Calculated properties

Boltzmann equation in PET-MAD, on a structure that the potential relaxed and DFT didn't run on ScAlO3 (C2/m, #12), temperature: 300, grain: 20 finished: direction-averaged κ_L for 20 nm grains at 300 K from the phonon BTE with an MLIP = 8.52 W m⁻¹ K⁻¹
r2SCAN meta-GGA run on KNbMo2Si6N12 (P-62m, #189) finished: ΔH_f = -1.2 eV/atom